Computed values

* Nb2WMo2 [R-3m], (0001) surface, t_film = 9.2 Å: optB86b-vdW density of states within about 0.2 eV of the Fermi level 0.891 states/eV per atom
* AuCuIn8 [C222]: PBEsol (remark: doubtful) density of states within about 0.2 eV of the Fermi level 0.367 states/eV per atom
* Li2AgCd [F-43m], (1 1 0) surface, t_film = 4.6 Å: PBEsol (remark: doubtful) density of states within about 0.2 eV of the Fermi level 0.374 states/eV per atom
* MnFeNi2 [P4/mmm]: PBE density of states within about 0.2 eV of the Fermi level 0.761 states/eV per atom, mean Fermi velocity 3.643 10⁵ m/s, spin polarisation near the Fermi level -43.21 %, shear modulus (Hill average) 70.64 GPa, Young's modulus (Hill average) 183.7 GPa, elastic constant C11 254.5 GPa
* NiMg [Pm-3m], (1 1 0) surface, t_film = 6.4 Å: r2SCAN+rVV10 density of states within about 0.2 eV of the Fermi level 0.495 states/eV per atom
* NiCu2 [Immm]: WC density of states within about 0.2 eV of the Fermi level 0.578 states/eV per atom, mean Fermi velocity 4.593 10⁵ m/s
* beta-PdCu: PBE (remark: doubtful) density of states within about 0.2 eV of the Fermi level 0.624 states/eV per atom
* Sr2Cu6P5 [I4/mmm], (1 0 1) surface, t_film = 8.1 Å: r2SCAN+D4+SOC (remark: doubtful) density of states within about 0.2 eV of the Fermi level 0.246 states/eV per atom
* B1 zirconium carbide, (1 1 0) surface, t_film = 6.6 Å: PBEsol density of states within about 0.2 eV of the Fermi level 0.249 states/eV per atom
* tetrataenite (NiFe): RPBE density of states within about 0.2 eV of the Fermi level 0.583 states/eV per atom, mean Fermi velocity 4.825 10⁵ m/s, spin polarisation near the Fermi level -44.23 %, largest spin moment on one atom 2.665 μB; vs experiment: Fe0.5Ni0.5 (alloy, Fm-3m): ordered moment = 2.6 μB (for Fe, neutron diffraction and magnetometry)
* Fe2SSe [P4mm]: LDA density of states within about 0.2 eV of the Fermi level 0.637 states/eV per atom, mean Fermi velocity 2.758 10⁵ m/s
* Ba4Sr, (100) film, about 11 Å thick ({210} on the underlying cubic axes), with Cs for the outermost Ba: revPBE density of states within about 0.2 eV of the Fermi level 1.097 states/eV per atom